Calculated properties

## film of RuAl(110) on ZrO2(110) (polar orthorhombic hafnia structure)
r²SCAN+rVV10 results
separation between the metal and substrate slabs: 1.80 Å

## Zr(0001) on BaO-ended BaZrO3(001) (cubic perovskite structure)
r²SCAN+rVV10 results
separation between the metal and substrate slabs: 2.55 Å

## Au(111) on CdF2(111) (fluorite structure)
r²SCAN+rVV10 results
separation between the metal and substrate slabs: 2.44 Å

## film of Pd(001) on KBr(001) (rock salt type)
r²SCAN+rVV10 results
separation between the metal and substrate slabs: 2.57 Å

## film of TiAl(101) on ZrO2(101) (tetragonal zirconia structure)
r²SCAN+rVV10 results
separation between the metal and substrate slabs: 1.20 Å

## Pt(111) on CaWO4(112) (scheelite structure)
r²SCAN+rVV10 results
separation between the metal and substrate slabs: 1.90 Å

## film of Bi(0001) on Mo2N(100) (anti-anatase type)
r²SCAN+rVV10 results
separation between the metal and substrate slabs: 2.51 Å

## Cu(001) on Al2O3(0001) (corundum structure)
r²SCAN+rVV10 results
separation between the metal and substrate slabs: 1.99 Å